{"compound": "gaseous Hf(OMe)4(py)", "system": "name: tetramethoxo(pyridine)hafnium", "method": "ωB97X-D3(BJ)", "net atomic charge of hafnium in the Hirshfeld scheme [e]": 0.78, "lowest charge on any coordinated methoxy group from Hirshfeld population analysis [e]": -0.26, "highest net Hirshfeld charge of any OCH3 ligand [e]": -0.23, "Hirshfeld fragment charge, pyridine [e]": 0.23}